DFT results

Within HSE06 (partly with r2SCAN force constants) + T-matrix and Boltzmann transport, an Asᵢ center in hexagonal gallium nitride (defect charge +3, conc. 1E20 cm-3, w/o free-carrier scattering, directional avg.) (remark: the same calculation in r2SCAN missed its lab check on dopants that give free carriers; the defect's scattering is probably a little low) is found to have a loss of lattice thermal conductivity (LTC) at 300 K of 64 % and an increase in thermal resistivity at 300 K of 7.6 m K/kW. Within PBEsol (partly with r2SCAN force constants) + T-matrix and Boltzmann transport, Si on N's site in wurtzite AlN (space group P63mc) (charge +1, 2 unpaired electrons, no free-carrier scattering, 1e20 defects/cm³, averaged over directions) (remark: the same calculation in r2SCAN missed its lab check on dopants that give free carriers; the defect's scattering is probably a little low; leaves out scattering by the defect's spin or reorientation; from a small supercell, whose images affect the defect strongly; sensitive to a small gap between the defect's levels) is found to have a loss of lattice thermal conductivity (LTC) at 300 K of 78 % and an increase in thermal resistivity at 300 K of 11 m K/kW.